Al₂AuSr [#63] was studied in DFT-r2SCAN, where its NN Au–Al separation equals 2.60 Å and its NN Sr–Au separation equals 3.20 Å.